Computed values

Ca5CoO6 (C2/m) was studied in GGA-PBEsol, where its highest spin magnetic moment among all atomic sites equals 2.546 Bohr magnetons.